Compound; Symmetry; Case; Theory; Volume [Å³ per atom]
CoMnTe4Zr12; P-62m, No. 189; +2% biaxial strain in the (0001) plane; SevenNet-0 (machine-learned potential); 22
Ag6AsO8P; P23, No. 195; at 8 GPa; PBE+D3; 13